Compound & Symmetry & Case & Theory & Remark & Result \\
\hline
LaY₄P₅ & Immm & - & LDA & doubtful: it includes the strain energy of another functional's geometry & formation energy -1.64 eV per atom \\
rutile GeO₂ & - & Rh_Ge, 1 of 16 replaced & r²SCAN0 & - & computed gap between the highest occupied and lowest unoccupied levels 3.024 eV; total spin moment ms of the cell 1 μ_B; maximum local spin moment 0.645 μ_B \\
Sr₂SnO₄ & P4₂/ncm & Y_Sr, 1 of 8 replaced & r²SCAN & - & substitution energy E_sub 0.30 eV \\
CsHgAlF₆ & P312 & neutral Fᵢ, vs. pure elements, 27 atoms/cell & PBEsol & doubtful & formation energy E_f 0.29 eV \\
Y₄SiSe₃ & I4/mmm & - & HSE06 & - & D(E) averaged from about 0.4 eV below to about 0.4 eV above EF 0.293 states/eV per atom \\
Ti3Nb3Al10 & Cmmm & Hf substituting for Nb (next to 12 Al), 1 in 6 & r²SCAN & - & D(E) averaged from about 0.4 eV below to about 0.4 eV above EF 0.491 states/eV per atom \\
Mg₂CuAs₂O₈ & P1̄ & (001) face, t_film = 12.4 Å & HISS & - & computed band gap 5.16 eV \\
Cu2InGaO4 & P-3m1 & neutral O vacancy (next to 1 Cu and 3 Ga), 32-atom cell, from the pure elements & SevenNet-l3i5 (machine-learned potential) & - & formation energy E_f 4.28 eV \\